Calculated properties

crystal & space group & theory & largest spin moment on one atom [μB] \\
\hline
Pd3NiCu2 & No. 123 & HSEsol & 1.257 \\